DFT results

[r2SCAN meta-GGA] tetragonal ordered Y2Ge0.5Sn0.5Se (I-4m2, #119), neutral Se on the Ge site, 32-atom simulation cell: density of states within about 0.4 eV of the Fermi energy = 0.191 states/eV per atom
[r2SCAN meta-GGA] trigonal RuRhCo (P3m1, #156), Mn substituting for Rh, sublattice concentration 1/9: density of states within about 0.4 eV of the Fermi energy = 1.129 states/eV per atom, spin polarisation near the Fermi level = -13.80 %, highest spin moment of any atom = 3.510 Bohr magnetons
[DFT-LDA] tetragonal FeBi2 (I4/mcm, #140), Sn substituting for Bi, sublattice concentration 1/16: density of states within about 0.4 eV of the Fermi energy = 0.994 states/eV per atom, spin polarisation near the Fermi level = -51.87 %, highest spin moment of any atom = 2.210 Bohr magnetons
[r²SCAN+rVV10] trigonal ordered Sr0.75Ca0.25Al2 (P3m1, #156), Na substituting for Sr (next to 12 Al and 4 Sr), sublattice concentration 1/9: density of states within about 0.4 eV of the Fermi energy = 0.441 states/eV per atom